Q: What does PBE give for MgCu3O4 (space group P-43m, No. 215) (under an applied pressure of 4 GPa)?
A: The cell volume per atom is 11.5 Å³ per atom.

Q: What does PBEsol give for rhenium (Re) (space group Fm-3m, No. 225)?
A: The unit cell dimension a is 3.880 Å, the mass per unit volume is 21.18 g/cm³ and the avg. NN distance r_NN is 2.743 Å.
Experimentally, Re (P63/mmc) has a density of 21.02 g/cm³ (at STP).